Calculated properties

With r2SCAN, we obtain for tetragonal MgHfIn₂ in P4/mmm an average interband dielectric loss factor ε″ over the 800–2500 nm band of 19.